RPBE on rescaled r²SCAN geometries gives one He atom captured by the Co monovacancy in cubic cobalt disilicide (space group Fm-3m) (8 Si and 5 Co around He, counting the energy to form the vacancy, He dissolved from its own gas, removed Co placed in a pure Co reservoir) (remark: not checked against measurements; a site further from the vacancy may bind it more) a dissolution energy neglecting zero-point vibrations of 4.19 eV and a dissolution energy with r2SCAN zero-point correction of 4.32 eV. HSE06 on r²SCAN geometries predicts that one Y atom dissolved in the fluorosilicate dielectric (SiOF) with 7% F (q = +2, EF = Eg/2 above the VBM, average of the lowest-energy sites of all cells) (remark: not checked against measurements; the glass is a bond-switching model) has an insertion energy relative to an isolated Y atom of -4.19 eV.